Computed values

Fe2AsCl [P4mm] by PBE+D3(BJ) → unit cell dimension a 3.449 angstrom, cell length c 5.932 angstrom, crystal density 5.226 g/cm³, average distance from each atom to its closest neighbor 2.425 angstrom, average layer-to-layer distance 5.932 angstrom
B-type scandium oxide(100) surface [C2/m], 17.2 Å film by PBE (remark: doubtful: it includes the strain energy of another functional's geometry) → surface energy 1.12 J m-2
ordered Mg0.5Cd0.5Cr2Se4 [F-43m] by PBE → magnetization M 0.86 μB per atom
Al4AsP3 [P-43m], neutral As-on-P antisite, 32-atom cell, from the pure elements by r2SCAN (remark: doubtful: it includes the strain energy of another functional's geometry) → energy of formation 0.24 eV
CdAl2SO3 [R-3m] by LDA → harmonic mean of the directional hole effective masses 0.970 m₀
Al2In2N3P [Cm], oxygen-on-nitrogen substitution (next to 2 Al), 1 in 12 by PBEsol → substitution energy -2.06 eV
Pt4Te7S [P3], Se substituting for Te (site 2 of 3), 1 in 21 by r²SCAN+D3(BJ) → density of electronic states g(E) within roughly 0.4 eV on either side of the Fermi level 0.353 states/eV per atom
Li8SbAsV2O12 [C2] by PBE (remark: not the ground state) → ΔE_f -1.94 eV per atom